DFT results

r2SCAN meta-GGA predicts that an O atom (bonded to 2 In, 1 Ga and 2 Zn; to 1 In, 1 Ga and 2 Zn without the defect; 2.51 Å from the defect) at an O vacancy holding one H (charge -1; as H on metal; the missing O was bonded to 3 In and 1 Ga; nearest metals Ga at 2.0 Å, In at 2.2 Å, In at 2.3 Å, In at 2.7 Å and In at 3.0 Å) in low-density a-InGaZnO₄ (ρ = 5.53 g/cm³) (remark: not checked against measurements; a learned potential made the glass; metals trap two of the electrons, and in HSE06 such forms are almost never as stable as charge +1; without the cell's charged background, about 0.2 eV higher per unit of positive charge; with the core hole its sign may differ) has an initial-state O 1s binding energy relative to the average for oxygen in the defect-free film of -0.35 eV and an initial-state contribution to the O 1s binding energy shift, referenced to the same atom with no defect present of -0.13 eV.